Relaxed structures from a DFT study of CH on Se's site in free-standing monolayer GaSe

They can include metastable forms and reference structures, such as a clean host or a free molecule. Learned potentials proposed many of the starting structures, and made any amorphous part.

A slab (CGa72HSe71, charge +2, net moment 1 μB), relaxed in r2SCAN+rVV10:
145
Lattice="22.5035 0 0 -11.2517 19.4886 0 0 0 21" pbc="T T F"
Se 0.11 2.101 7.731
Se 18.631 2.096 7.819
Se 14.986 2.168 7.844
Se 1.901 5.423 7.8
Se 5.633 5.424 7.834
Se 9.374 5.42 7.846
Se 16.84 5.435 7.802
Se -1.877 5.553 7.82
Se -3.762 8.674 7.846
Se 0.006 8.679 7.828
Se -5.634 11.909 7.849
Se -1.875 11.905 7.843
Se 1.873 11.915 7.848
Se 11.249 15.147 7.836
Se 0.006 15.153 7.845
Se 3.744 15.155 7.847
Se 1.88 18.406 7.843
Se 5.613 18.391 7.828
Se 9.382 18.378 7.8
Se 3.742 2.182 7.861
Se 7.503 2.181 7.881
Se 11.25 2.172 7.852
Se 13.111 5.419 7.852
Se 3.752 8.664 7.858
Se 7.501 8.659 7.869
Se 11.248 8.663 7.865
Se 14.99 8.672 7.853
Se 5.623 11.909 7.879
Se 9.378 11.909 7.876
Se 13.122 11.909 7.851
Se -7.514 15.148 7.863
Se -3.747 15.145 7.874
Se 7.5 15.154 7.861
Se -9.396 18.401 7.853
Se -5.631 18.404 7.909
Se -1.863 18.404 7.884
Ga -1.867 3.243 8.105
Ga 3.72 0.012 9.003
Ga 7.515 0.012 9.005
Ga 11.277 0.012 9.014
Ga 1.907 3.313 9.047
Ga 5.62 3.276 9.01
Ga 9.39 3.27 9.02
Ga 13.111 3.26 9.017
Ga 16.8 3.314 9.001
Ga 0.107 6.545 9.003
Ga 3.769 6.501 9.009
Ga 7.504 6.493 9.021
Ga 11.238 6.501 9.023
Ga 14.965 6.518 9.011
Ga 18.656 6.531 9.002
Ga -1.872 9.748 9.008
Ga 5.627 9.74 9.022
Ga 9.376 9.742 9.024
Ga 1.882 9.759 9.01
Ga 13.116 9.754 9.023
Ga 16.859 9.756 9.018
Ga -3.752 12.967 9.016
Ga -0.002 12.989 9.014
Ga 3.74 12.997 9.017
Ga 7.502 12.992 9.022
Ga 11.258 12.994 9.021
Ga 14.993 12.977 9.022
Ga -5.634 16.211 9.008
Ga -1.859 16.223 9.013
Ga 1.875 16.241 9.014
Ga 5.614 16.226 9.01
Ga 9.385 16.221 9.009
Ga 13.109 16.228 9.012
Ga 7.513 19.37 9.003
Ga 11.216 19.424 9.047
Ga 3.749 19.483 9.008
Ga 3.713 0.016 11.443
Ga 11.279 0.013 11.447
Ga 5.578 3.27 11.444
Ga 16.847 3.309 11.428
Ga 0.083 6.515 11.432
Ga 3.737 6.461 11.446
Ga 14.974 6.513 11.449
Ga 18.685 6.493 11.429
Ga -1.87 9.739 11.439
Ga 1.878 9.748 11.445
Ga -3.751 12.964 11.448
Ga -0.002 12.986 11.447
Ga -5.637 16.212 11.449
Ga -1.86 16.223 11.448
Ga 1.878 16.242 11.447
Ga 5.622 16.236 11.445
Ga 9.404 16.269 11.446
Ga 13.092 16.268 11.445
Ga 7.526 19.406 11.431
Ga 3.759 19.486 11.438
Ga 7.512 0.014 11.451
Ga -0.015 0.25 11.463
Ga 1.647 3.137 11.463
Ga 9.383 3.269 11.454
Ga 13.126 3.259 11.451
Ga 7.495 6.488 11.454
Ga 11.238 6.499 11.456
Ga 5.619 9.732 11.457
Ga 9.374 9.743 11.46
Ga 16.868 9.744 11.452
Ga 13.118 9.755 11.457
Ga 3.741 12.996 11.451
Ga 7.506 13.003 11.457
Ga 11.258 13.003 11.455
Ga 14.991 12.985 11.455
C 0.074 2.121 12.182
Ga -1.599 3.086 12.159
Se 18.756 2.138 12.518
Se 3.675 2.181 12.547
Se -1.851 5.421 12.517
Se -5.637 18.408 12.536
Se 7.478 2.18 12.573
Se 11.256 2.171 12.613
Se 15.026 2.17 12.595
Se 1.857 5.351 12.594
Se 5.614 5.414 12.622
Se 9.369 5.418 12.629
Se 13.121 5.417 12.616
Se 16.859 5.424 12.631
Se -3.744 8.639 12.596
Se 3.735 8.637 12.596
Se 0.001 8.654 12.604
Se 7.496 8.655 12.608
Se 11.25 8.662 12.615
Se 14.997 8.665 12.615
Se -5.63 11.905 12.617
Se -1.874 11.894 12.612
Se 1.871 11.906 12.61
Se 5.621 11.911 12.593
Se 9.379 11.916 12.603
Se 13.122 11.915 12.626
Se -3.749 15.145 12.584
Se -7.526 15.17 12.592
Se 0.007 15.152 12.614
Se 3.75 15.161 12.611
Se 7.514 15.183 12.593
Se 11.248 15.169 12.622
Se -1.864 18.406 12.573
Se 1.89 18.411 12.611
Se 5.632 18.408 12.604
Se -9.43 18.46 12.555
Se 9.421 18.453 12.593
H 0.241 2.023 13.269

A slab (CGa72HSe71, charge +2, net moment 3 μB), relaxed in rev-vdW-DF2:
145
Lattice="22.7553 0 0 -11.3777 19.7067 0 0 0 21" pbc="T T F"
Se -0.001 2.19 7.794
Se 3.799 2.188 7.847
Se 7.603 2.184 7.82
Se 11.377 2.189 7.807
Se 15.15 2.184 7.821
Se 18.955 2.188 7.848
Se -1.899 5.481 7.847
Se 1.897 5.481 7.848
Se 5.705 5.484 7.848
Se 9.49 5.475 7.812
Se 13.264 5.475 7.812
Se 17.048 5.484 7.848
Se -3.799 8.778 7.819
Se -0.001 8.786 7.787
Se 3.797 8.778 7.821
Se 7.59 8.766 7.812
Se 11.377 8.758 7.814
Se 15.164 8.766 7.811
Se -5.689 12.043 7.807
Se 5.687 12.044 7.807
Se 9.477 12.034 7.811
Se 13.276 12.034 7.812
Se -1.898 12.052 7.803
Se 1.896 12.053 7.803
Se -7.572 15.313 7.821
Se -3.786 15.321 7.803
Se -0.001 15.327 7.811
Se 3.784 15.322 7.803
Se 7.57 15.313 7.819
Se 11.376 15.307 7.848
Se -9.478 18.607 7.848
Se -5.666 18.598 7.787
Se -1.888 18.608 7.803
Se 1.886 18.608 7.803
Se 5.664 18.598 7.787
Se 9.475 18.606 7.847
Ga -0.002 0.003 9
Ga 11.376 0 8.991
Ga -1.894 3.283 9
Ga 1.892 3.282 9
Ga 5.715 3.279 8.975
Ga 9.498 3.291 8.996
Ga 13.255 3.291 8.996
Ga 17.038 3.28 8.974
Ga -3.803 6.595 8.975
Ga -0.001 6.62 8.972
Ga 3.801 6.594 8.974
Ga 7.619 6.589 8.994
Ga 11.377 6.576 9
Ga 15.134 6.589 8.994
Ga 13.267 9.849 9
Ga -1.893 9.876 8.985
Ga 1.89 9.877 8.985
Ga 5.703 9.866 8.996
Ga 9.487 9.85 9
Ga 17.051 9.865 8.996
Ga -3.793 13.138 8.991
Ga -0.001 13.141 8.989
Ga 3.791 13.138 8.991
Ga 7.581 13.12 8.996
Ga 11.376 13.097 8.994
Ga 15.173 13.118 8.996
Ga -9.465 16.401 8.974
Ga -5.667 16.415 8.985
Ga -1.894 16.421 8.989
Ga 1.892 16.42 8.989
Ga 5.666 16.415 8.985
Ga 9.462 16.401 8.975
Ga -7.541 19.681 8.972
Ga -3.776 19.691 8.985
Ga 3.774 19.691 8.985
Ga 7.54 19.68 8.972
Ga 5.678 3.279 11.445
Ga 17.075 3.28 11.445
Ga -3.785 6.563 11.445
Ga -0.001 6.607 11.436
Ga 3.782 6.562 11.445
Ga -1.892 9.87 11.445
Ga 1.889 9.87 11.445
Ga -0.001 13.139 11.449
Ga -9.484 16.433 11.445
Ga -5.672 16.419 11.445
Ga -1.896 16.422 11.449
Ga 1.894 16.421 11.449
Ga 5.671 16.418 11.445
Ga 9.48 16.433 11.445
Ga -7.553 19.688 11.436
Ga -3.782 19.694 11.444
Ga 3.78 19.693 11.445
Ga 7.551 19.687 11.436
Ga 11.376 0 11.451
Ga -0.002 0.287 11.484
Ga -1.648 3.141 11.484
Ga 1.646 3.14 11.485
Ga 9.489 3.289 11.456
Ga 13.264 3.29 11.456
Ga 7.614 6.586 11.455
Ga 11.377 6.574 11.46
Ga 15.14 6.586 11.455
Ga 5.697 9.859 11.456
Ga 9.485 9.851 11.46
Ga 13.269 9.85 11.46
Ga 17.057 9.858 11.456
Ga -3.794 13.137 11.451
Ga 3.792 13.138 11.451
Ga 7.584 13.128 11.456
Ga 11.376 13.103 11.455
Ga 15.17 13.127 11.456
C -0.001 2.19 12.107
Se 3.725 2.191 12.523
Se 19.028 2.191 12.521
Se -1.866 5.416 12.522
Se 1.864 5.416 12.522
Se -9.517 18.668 12.521
Se 9.515 18.668 12.523
Se 7.572 2.184 12.609
Se 11.377 2.186 12.64
Se 15.181 2.185 12.608
Se 5.689 5.474 12.582
Se 9.484 5.473 12.642
Se 13.27 5.473 12.642
Se 17.065 5.475 12.583
Se -3.783 8.751 12.609
Se -0.001 8.769 12.629
Se 3.781 8.751 12.607
Se 7.585 8.762 12.641
Se 11.377 8.758 12.645
Se 15.169 8.762 12.642
Se -5.687 12.044 12.64
Se -1.898 12.045 12.632
Se 1.896 12.046 12.632
Se 5.685 12.045 12.64
Se 9.477 12.041 12.642
Se 13.276 12.04 12.642
Se -7.587 15.34 12.607
Se -3.791 15.325 12.632
Se -0.001 15.327 12.626
Se 3.79 15.326 12.632
Se 7.586 15.34 12.61
Se 11.376 15.326 12.583
Se -5.68 18.607 12.629
Se -1.895 18.611 12.633
Se 1.893 18.611 12.632
Se 5.678 18.606 12.629
H -0.002 2.19 13.213

A slab (CGa128HSe127, charge +2, net moment 3 μB), relaxed in r2SCAN+rVV10:
257
Lattice="30.0046 0 0 -15.0023 25.9848 0 0 0 21" pbc="T T F"
Se 0.001 2.165 7.821
Se 0 8.692 7.824
Se -1.879 11.925 7.846
Se 1.878 11.925 7.845
Se -7.49 21.644 7.845
Se 7.489 21.644 7.846
Se -9.351 24.887 7.826
Se -5.612 24.897 7.845
Se 5.611 24.897 7.846
Se 9.35 24.886 7.823
Se 3.761 2.165 7.87
Se 7.522 2.161 7.857
Se 11.261 2.166 7.856
Se 15.002 2.168 7.86
Se 18.742 2.166 7.856
Se 22.481 2.16 7.857
Se 26.243 2.163 7.877
Se -1.879 5.424 7.879
Se 1.88 5.423 7.867
Se 5.645 5.425 7.876
Se 9.392 5.417 7.858
Se 13.132 5.414 7.863
Se 16.872 5.414 7.863
Se 20.612 5.416 7.857
Se 24.358 5.425 7.879
Se -3.758 8.683 7.857
Se 3.757 8.682 7.857
Se 7.511 8.674 7.858
Se 11.256 8.664 7.866
Se 15.002 8.662 7.871
Se 18.748 8.664 7.866
Se 22.492 8.674 7.857
Se -5.632 11.918 7.856
Se 5.631 11.918 7.856
Se 9.379 11.914 7.863
Se 13.127 11.91 7.871
Se 16.877 11.909 7.871
Se 20.625 11.913 7.863
Se -7.503 15.156 7.86
Se -3.755 15.16 7.859
Se -0.001 15.162 7.859
Se 3.754 15.16 7.858
Se 7.502 15.157 7.86
Se 11.249 15.153 7.863
Se 15.001 15.152 7.866
Se 18.754 15.153 7.863
Se -9.372 18.397 7.855
Se -5.626 18.402 7.859
Se -1.877 18.405 7.867
Se 1.876 18.405 7.867
Se 5.625 18.402 7.859
Se 9.372 18.397 7.856
Se 13.121 18.391 7.857
Se 16.882 18.391 7.857
Se -11.238 21.637 7.858
Se 11.236 21.638 7.856
Se 15.001 21.631 7.877
Se -3.748 21.652 7.859
Se 0 21.655 7.867
Se 3.747 21.652 7.859
Se -13.121 24.894 7.877
Se -1.872 24.904 7.859
Se 1.871 24.904 7.859
Se 13.119 24.893 7.869
Ga 11.259 0.001 9.017
Ga 15.002 0.004 9.022
Ga 18.745 0.001 9.017
Ga 30.001 0 9.001
Ga -1.874 3.246 8.999
Ga 5.652 3.246 8.991
Ga 24.349 3.246 8.992
Ga 1.877 3.25 9.003
Ga 9.399 3.252 9.016
Ga 13.133 3.25 9.024
Ga 16.871 3.251 9.025
Ga 20.604 3.253 9.016
Ga -3.764 6.523 8.992
Ga 0.005 6.545 8.985
Ga 3.761 6.52 8.991
Ga 7.535 6.516 9.013
Ga 11.266 6.502 9.024
Ga 15.002 6.497 9.028
Ga 18.738 6.501 9.024
Ga 22.466 6.517 9.013
Ga 13.129 9.746 9.029
Ga 16.874 9.746 9.029
Ga -1.872 9.769 9.003
Ga 1.872 9.77 9.003
Ga 5.64 9.762 9.016
Ga 9.388 9.755 9.024
Ga 20.616 9.754 9.024
Ga 24.362 9.762 9.016
Ga -3.756 12.998 9.017
Ga 0 12.999 9.014
Ga 3.754 12.999 9.017
Ga 7.506 12.997 9.024
Ga 11.252 12.992 9.028
Ga 15.002 12.989 9.029
Ga 18.752 12.992 9.028
Ga 22.498 12.996 9.024
Ga -5.63 16.238 9.022
Ga -1.879 16.238 9.019
Ga 1.878 16.238 9.019
Ga 5.629 16.239 9.022
Ga 9.375 16.234 9.024
Ga 13.123 16.225 9.024
Ga 16.88 16.225 9.024
Ga 20.629 16.234 9.024
Ga 15.001 19.447 9.013
Ga -7.498 19.481 9.017
Ga -3.754 19.487 9.019
Ga 0 19.489 9.019
Ga 3.753 19.487 9.019
Ga 7.498 19.482 9.017
Ga 11.243 19.467 9.016
Ga 18.76 19.465 9.016
Ga -13.113 22.713 8.991
Ga -9.353 22.726 9.003
Ga -5.62 22.734 9.013
Ga -1.876 22.74 9.019
Ga 1.875 22.74 9.019
Ga 5.62 22.733 9.014
Ga 9.353 22.726 9.003
Ga 13.109 22.714 8.992
Ga -11.209 25.964 8.985
Ga -7.48 25.97 9.003
Ga 7.481 25.969 9.003
Ga 11.209 25.956 8.986
Ga 11.255 0.001 11.449
Ga 18.749 0.001 11.45
Ga 5.611 3.244 11.431
Ga 24.39 3.244 11.432
Ga 9.384 3.25 11.448
Ga 20.619 3.251 11.449
Ga -3.742 6.488 11.432
Ga 0.004 6.529 11.42
Ga 3.738 6.485 11.431
Ga 7.526 6.511 11.446
Ga 22.475 6.512 11.446
Ga 5.631 9.75 11.448
Ga -1.87 9.76 11.435
Ga 1.87 9.76 11.435
Ga 24.371 9.75 11.448
Ga -3.754 12.994 11.449
Ga 0 12.994 11.446
Ga 3.753 12.995 11.449
Ga -7.501 19.485 11.449
Ga 7.5 19.485 11.449
Ga 11.249 19.481 11.448
Ga 15.001 19.457 11.445
Ga 18.754 19.479 11.448
Ga -13.132 22.749 11.431
Ga -9.36 22.733 11.435
Ga -5.625 22.736 11.446
Ga 5.624 22.736 11.446
Ga 9.36 22.733 11.436
Ga 13.128 22.751 11.431
Ga -11.223 25.971 11.421
Ga -7.489 25.973 11.435
Ga 7.49 25.972 11.436
Ga 11.223 25.965 11.42
Ga 15.002 0.004 11.454
Ga -0.003 0.283 11.457
Ga -1.629 3.105 11.459
Ga 1.631 3.108 11.455
Ga 13.129 3.249 11.457
Ga 16.875 3.249 11.457
Ga 11.262 6.499 11.457
Ga 15.002 6.495 11.461
Ga 18.742 6.499 11.457
Ga 13.128 9.745 11.462
Ga 16.876 9.745 11.462
Ga 9.384 9.752 11.457
Ga 20.62 9.752 11.457
Ga -7.504 12.993 11.457
Ga 7.502 12.994 11.457
Ga 11.25 12.993 11.461
Ga 15.002 12.991 11.462
Ga 18.753 12.993 11.461
Ga -9.377 16.238 11.457
Ga -5.63 16.238 11.454
Ga -1.878 16.236 11.452
Ga 1.878 16.237 11.452
Ga 5.629 16.239 11.454
Ga 9.376 16.239 11.457
Ga 13.123 16.23 11.457
Ga 16.88 16.23 11.457
Ga -3.756 19.488 11.452
Ga 0 19.489 11.453
Ga 3.755 19.488 11.452
Ga -1.878 22.741 11.452
Ga 1.877 22.741 11.452
C 0.002 2.165 12.081
Se 3.683 2.169 12.494
Se 26.321 2.168 12.487
Se -1.844 5.354 12.485
Se 1.845 5.353 12.496
Se -13.164 24.959 12.487
Se 13.163 24.958 12.495
Se 7.484 2.162 12.579
Se 11.247 2.164 12.614
Se 15.002 2.166 12.619
Se 18.757 2.164 12.614
Se 22.519 2.161 12.579
Se 5.623 5.412 12.557
Se 9.378 5.412 12.609
Se 13.127 5.412 12.621
Se 16.877 5.412 12.621
Se 20.626 5.412 12.612
Se 24.379 5.413 12.555
Se -3.739 8.65 12.579
Se 3.738 8.649 12.579
Se 0 8.668 12.596
Se 7.5 8.664 12.609
Se 11.25 8.661 12.618
Se 15.002 8.66 12.619
Se 18.753 8.661 12.619
Se 22.503 8.664 12.611
Se -5.623 11.906 12.614
Se -1.876 11.909 12.608
Se 1.875 11.909 12.608
Se 5.622 11.906 12.614
Se 9.374 11.911 12.621
Se 13.125 11.911 12.619
Se 16.878 11.91 12.619
Se 20.629 11.911 12.621
Se -7.502 15.157 12.619
Se -3.753 15.155 12.612
Se -0.001 15.154 12.608
Se 3.752 15.155 12.612
Se 7.501 15.158 12.619
Se 11.249 15.159 12.621
Se 15.002 15.159 12.618
Se 18.754 15.158 12.621
Se -9.378 18.41 12.614
Se -5.629 18.405 12.612
Se -1.878 18.405 12.604
Se 1.877 18.405 12.605
Se 5.628 18.405 12.612
Se 9.377 18.411 12.614
Se 13.124 18.405 12.611
Se 16.879 18.405 12.61
Se -11.257 21.67 12.577
Se -7.502 21.654 12.608
Se -3.754 21.656 12.608
Se -0.001 21.656 12.604
Se 3.753 21.656 12.608
Se 7.501 21.654 12.608
Se 11.256 21.671 12.581
Se 15.001 21.656 12.556
Se -9.371 24.899 12.594
Se -5.626 24.902 12.608
Se -1.877 24.905 12.612
Se 1.876 24.905 12.612
Se 5.626 24.902 12.608
Se 9.37 24.898 12.598
H 0.001 2.165 13.179

A slab (CGa72HSe71, charge +1), relaxed in r2SCAN+rVV10:
145
Lattice="22.5035 0 0 -11.2517 19.4886 0 0 0 21" pbc="T T F"
Se 0.119 2.097 7.739
Se 18.642 2.093 7.823
Se 3.756 2.167 7.833
Se 7.504 2.163 7.845
Se 11.248 2.164 7.846
Se 14.99 2.164 7.841
Se 1.913 5.414 7.8
Se 5.641 5.413 7.839
Se 9.377 5.412 7.849
Se 13.115 5.415 7.848
Se 16.846 5.432 7.797
Se -1.868 5.546 7.822
Se -3.755 8.674 7.84
Se 0.015 8.678 7.822
Se 3.764 8.664 7.847
Se 14.995 8.672 7.848
Se -5.627 11.914 7.846
Se -1.871 11.909 7.841
Se 1.883 11.913 7.84
Se 5.633 11.906 7.849
Se 13.129 11.91 7.849
Se 3.752 15.149 7.84
Se 7.506 15.146 7.847
Se 11.26 15.146 7.839
Se -7.498 15.157 7.844
Se -3.746 15.156 7.842
Se 0.004 15.156 7.844
Se -9.375 18.401 7.833
Se -5.62 18.403 7.83
Se -1.871 18.404 7.842
Se 1.878 18.403 7.842
Se 5.619 18.385 7.823
Se 9.394 18.374 7.8
Se 7.507 8.661 7.851
Se 11.25 8.663 7.851
Se 9.38 11.905 7.851
Ga -1.854 3.236 8.127
Ga 5.633 3.247 9.004
Ga 9.371 3.247 9.012
Ga 1.943 3.294 9.042
Ga 13.105 3.251 9.009
Ga 16.803 3.309 8.994
Ga 0.121 6.542 8.996
Ga 3.782 6.5 9.002
Ga 7.507 6.498 9.013
Ga 11.238 6.502 9.014
Ga 14.968 6.516 9.003
Ga 18.663 6.53 8.994
Ga 5.639 9.746 9.015
Ga 9.376 9.745 9.016
Ga -1.863 9.752 9
Ga 1.897 9.758 9.002
Ga 13.115 9.754 9.014
Ga 16.864 9.763 9.009
Ga -7.503 12.998 9.012
Ga -3.748 12.996 9.006
Ga 0.007 12.993 9.005
Ga 3.759 12.988 9.009
Ga 7.507 12.981 9.015
Ga 11.254 12.987 9.012
Ga -9.372 16.235 9.004
Ga -5.621 16.243 9.003
Ga -1.873 16.239 9.005
Ga 1.879 16.234 9.005
Ga 5.625 16.215 9.003
Ga 9.389 16.212 9.002
Ga 7.522 19.361 8.997
Ga 11.246 19.407 9.042
Ga -7.49 19.482 9
Ga -3.75 19.483 9.003
Ga -0.002 19.484 9.006
Ga 3.75 19.474 9
Ga 3.754 -0.002 11.43
Ga 5.59 3.241 11.436
Ga 9.364 3.245 11.445
Ga 13.119 3.249 11.442
Ga 16.852 3.303 11.42
Ga 0.097 6.513 11.423
Ga 3.75 6.461 11.437
Ga 7.499 6.493 11.445
Ga 11.238 6.5 11.446
Ga 14.976 6.511 11.44
Ga 18.693 6.491 11.419
Ga -1.86 9.743 11.429
Ga 1.892 9.748 11.436
Ga 5.631 9.737 11.447
Ga 9.375 9.746 11.449
Ga -5.63 9.751 11.442
Ga 13.117 9.755 11.446
Ga -7.505 13.005 11.445
Ga -3.747 12.994 11.437
Ga 0.008 12.99 11.437
Ga 3.759 12.987 11.441
Ga 7.51 12.992 11.447
Ga 11.254 12.996 11.445
Ga -5.624 16.245 11.435
Ga -1.873 16.239 11.437
Ga 1.882 16.235 11.437
Ga 5.632 16.224 11.436
Ga -9.388 16.275 11.436
Ga 9.407 16.259 11.438
Ga 7.535 19.396 11.423
Ga -3.754 19.485 11.435
Ga 0.001 19.485 11.438
Ga 3.759 19.477 11.429
Ga 0.016 0.237 11.457
Ga 1.678 3.117 11.457
Ga -1.58 3.077 12.141
C 0.093 2.112 12.172
Se 18.77 2.135 12.501
Se -1.841 5.413 12.5
Se 3.69 2.166 12.56
Se 7.48 2.162 12.593
Se 11.253 2.162 12.602
Se 15.03 2.165 12.584
Se 1.868 5.345 12.579
Se 5.623 5.403 12.602
Se 9.373 5.409 12.608
Se 13.124 5.413 12.602
Se 16.865 5.421 12.619
Se -3.736 8.638 12.583
Se 3.746 8.637 12.591
Se 0.01 8.654 12.593
Se 7.502 8.656 12.61
Se 11.252 8.662 12.61
Se 15.002 8.665 12.602
Se -5.622 11.91 12.601
Se -1.871 11.899 12.594
Se 1.881 11.905 12.6
Se 5.631 11.907 12.605
Se 9.382 11.912 12.61
Se 13.129 11.916 12.608
Se -7.509 15.178 12.593
Se -3.749 15.156 12.597
Se 0.005 15.155 12.597
Se 3.758 15.155 12.6
Se 7.521 15.174 12.591
Se 11.26 15.166 12.602
Se -5.627 18.406 12.598
Se -1.872 18.405 12.597
Se 1.887 18.408 12.594
Se 5.637 18.402 12.593
Se 9.433 18.448 12.579
Se -9.407 18.459 12.56
H 0.253 2.018 13.261

A slab (CGa72HSe71, charge +1), relaxed in rev-vdW-DF2:
145
Lattice="22.7553 0 0 -11.3777 19.7067 0 0 0 21" pbc="T T F"
Se 0.126 2.117 7.711
Se 18.846 2.114 7.787
Se 3.796 2.191 7.804
Se 7.588 2.187 7.816
Se 11.374 2.188 7.818
Se 15.158 2.188 7.813
Se 1.936 5.475 7.772
Se 5.705 5.473 7.809
Se 9.482 5.472 7.821
Se 13.26 5.476 7.819
Se 17.032 5.494 7.769
Se -1.889 5.613 7.786
Se -3.797 8.77 7.812
Se 0.014 8.774 7.793
Se 3.807 8.761 7.817
Se 7.591 8.757 7.822
Se 11.376 8.76 7.823
Se 15.162 8.769 7.819
Se -5.69 12.047 7.817
Se -1.893 12.042 7.812
Se 1.904 12.046 7.81
Se 5.696 12.039 7.82
Se 9.485 12.038 7.822
Se 13.276 12.044 7.821
Se -7.582 15.326 7.816
Se -3.788 15.325 7.813
Se 0.004 15.325 7.815
Se 3.794 15.319 7.811
Se 7.59 15.314 7.817
Se 11.386 15.314 7.809
Se -9.481 18.608 7.804
Se -5.684 18.609 7.801
Se -1.892 18.61 7.814
Se 1.899 18.609 7.812
Se 5.682 18.592 7.794
Se 9.501 18.577 7.772
Ga -1.873 3.271 8.115
Ga 1.967 3.332 9.042
Ga 5.695 3.283 8.994
Ga 9.475 3.283 9.003
Ga 13.251 3.288 9
Ga 16.993 3.346 8.984
Ga 0.123 6.614 8.986
Ga 3.825 6.574 8.991
Ga 7.591 6.57 9.003
Ga 11.363 6.575 9.005
Ga 15.133 6.59 8.994
Ga 18.873 6.602 8.983
Ga -1.883 9.862 8.99
Ga 1.919 9.867 8.992
Ga 5.702 9.855 9.005
Ga 9.481 9.854 9.007
Ga 13.261 9.863 9.005
Ga 17.052 9.871 9
Ga -7.587 13.144 9.003
Ga -3.79 13.142 8.996
Ga 0.007 13.138 8.995
Ga 3.801 13.133 8.999
Ga 7.591 13.126 9.005
Ga 11.379 13.132 9.003
Ga -9.477 16.418 8.994
Ga -5.684 16.426 8.993
Ga -1.894 16.421 8.996
Ga 1.9 16.416 8.995
Ga 5.688 16.396 8.992
Ga 9.493 16.392 8.991
Ga 7.608 19.577 8.987
Ga 11.372 19.622 9.042
Ga -7.575 19.701 8.99
Ga -3.793 19.701 8.993
Ga -0.002 19.702 8.997
Ga 3.792 19.691 8.991
Ga 3.794 -0.001 11.448
Ga 17.041 3.339 11.437
Ga 0.099 6.586 11.439
Ga 18.903 6.564 11.436
Ga -1.882 9.852 11.445
Ga 7.62 19.612 11.44
Ga 3.801 19.695 11.446
Ga 0.014 0.241 11.481
Ga 1.695 3.152 11.482
Ga 5.651 3.278 11.452
Ga 9.467 3.282 11.462
Ga 13.265 3.286 11.46
Ga 3.794 6.534 11.453
Ga 7.583 6.566 11.461
Ga 11.363 6.573 11.464
Ga 15.142 6.585 11.456
Ga 5.694 9.846 11.463
Ga -5.694 9.86 11.459
Ga 1.915 9.856 11.452
Ga 9.479 9.855 11.466
Ga 13.263 9.864 11.464
Ga -3.789 13.139 11.454
Ga 0.008 13.135 11.454
Ga 3.802 13.132 11.457
Ga 7.594 13.137 11.464
Ga 11.379 13.141 11.461
Ga -7.59 13.151 11.462
Ga -5.687 16.428 11.452
Ga -1.894 16.421 11.454
Ga 1.902 16.417 11.454
Ga 5.695 16.405 11.452
Ga 9.512 16.438 11.453
Ga -9.494 16.459 11.452
Ga -3.797 19.703 11.452
Ga 0 19.703 11.455
C 0.093 2.136 12.193
Ga -1.6 3.112 12.151
Se 18.978 2.155 12.542
Se -1.859 5.477 12.541
Se 3.728 2.19 12.599
Se 7.562 2.186 12.629
Se 11.379 2.186 12.638
Se 15.198 2.189 12.62
Se 1.89 5.405 12.615
Se 5.685 5.463 12.638
Se 9.477 5.47 12.645
Se 13.271 5.474 12.639
Se -3.778 8.735 12.619
Se 3.789 8.734 12.628
Se 0.01 8.75 12.628
Se 7.586 8.753 12.646
Se 11.377 8.759 12.647
Se 15.169 8.762 12.639
Se -5.685 12.044 12.638
Se -1.892 12.032 12.63
Se 1.902 12.038 12.636
Se 5.693 12.041 12.642
Se 9.486 12.045 12.646
Se 13.276 12.049 12.645
Se -7.594 15.349 12.629
Se -3.791 15.326 12.633
Se 0.005 15.324 12.633
Se 3.8 15.325 12.636
Se 7.605 15.343 12.628
Se 11.386 15.336 12.638
Se -5.691 18.613 12.634
Se -1.894 18.611 12.634
Se 1.908 18.614 12.631
Se 5.701 18.607 12.628
Se -9.514 18.668 12.599
Se 9.539 18.653 12.615
Se 17.053 5.482 12.653
H 0.254 2.042 13.289
